Compound; Space group; System; Method; Result
Y₂Co₂CSn₂; C2/m; -; PET-OMat-S (machine-learned potential); ΔH_f -0.5 eV atom⁻¹
URhGa₅; P4/mmm; +2.4% axial strain in the [100] direction; MACE-MPA-0 (machine-learned potential); lowest zone-center optical phonon frequency (negative if imaginary) 93.96 1/cm
LiHf₂N₃; P3̄m1; -; DD-PBE0; theoretical energy gap 2.7 eV
Ca₂BiInS₅; Cmc2₁; -; HSE06; theoretical energy gap 2.4 eV
Cd₃BeS₂Te₂; Pm; (001) plane strained biaxially by -1.5%; PBEsol; "directionally averaged hole effective mass (harmonic mean) 0.222 m_0; strain energy E_s 3.794 meV/atom; average in-plane stress (σ_xx + σ_yy)/2 (tensile > 0) -1.423 GPa"
Sr₂TeBr₂; R3̄m; -; rev-vdW-DF2; "directionally averaged hole effective mass (harmonic mean) 0.685 m_0; polycrystalline shear modulus in the Voigt-Reuss-Hill approximation 9.77 GPa; Hill Young's modulus E_H 24.82 GPa; stiffness matrix element C11 43.43 GPa; stiffness matrix element C12 12.32 GPa"
Ag₂RuBr₆; R3̄; -; rev-vdW-DF2; atomic volume 26 Å3/atom
TiNb4Pt3; Cmmm; -; PBEsol; atomic volume 16 Å3/atom
LiGe2P3; Cc; -; r2SCAN; electron effective mass 0.25 m_0
FeCo₉Pt₂; P3m1; -; PET-OMat-S (machine-learned potential); "polycrystalline shear modulus in the Voigt-Reuss-Hill approximation 91.78 GPa; Hill Young's modulus E_H 232.4 GPa; stiffness matrix element C11 315.1 GPa; stiffness matrix element C12 115.3 GPa; stiffness matrix element C13 81.92 GPa; stiffness matrix element C33 304.8 GPa"
PtAuAg₂; R3̄m; -1.2% axial strain in the [0001] direction; PET-MAD-S 1.6 (machine-learned potential); atomic volume 17 Å3/atom
V₈Ru₃Pd; P4/mmm; -; PBEsol; "DOS within ~0.4 eV of E_F 1.025 states/eV per atom; spin polarization around the Fermi energy 2.35 %; polycrystalline shear modulus in the Voigt-Reuss-Hill approximation 83.69 GPa; Hill Young's modulus E_H 224.8 GPa; stiffness matrix element C11 366.2 GPa; stiffness matrix element C12 189.3 GPa"